Calculated properties

We ran r2SCAN+rVV10 on Tm<sub>2</sub>Te<sub>5</sub>O<sub>13</sub> (P-1, No. 2) and found that its K<sub>0</sub> is 51 GPa.
When Sc<sub>5</sub>Cu<sub>4</sub>Ag (P4/mmm, No. 123) is calculated with r2SCAN+rVV10, the K<sub>0</sub> is 98 GPa.
We ran r2SCAN+rVV10 on Cs<sub>3</sub>Ca<sub>2</sub>F<sub>7</sub> (I4/mmm, No. 139) and found that its K<sub>0</sub> is 47 GPa.
When Ta<sub>2</sub>MoC<sub>3</sub> (Immm, No. 71) is calculated with r²SCAN, the K<sub>0</sub> is 339 GPa.
When tetragonal PrRh2Zn9 (I41/amd, #141) is calculated with r2SCAN+rVV10, the K<sub>0</sub> is 115 GPa.
We ran r2SCAN+rVV10 on PbTeO3 (P21/m) and found that its K<sub>0</sub> is 42 GPa.
We ran r²SCAN on TlLu<sub>7</sub>Y<sub>8</sub>O<sub>16</sub>(O<sub>2</sub>)<sub>8</sub> (Cm, No. 8) and found that its K<sub>0</sub> is 163 GPa.
We ran r2SCAN+rVV10 on Y<sub>5</sub>Ir<sub>2</sub>O<sub>12</sub> (C2/m, No. 12) and found that its K<sub>0</sub> is 168 GPa.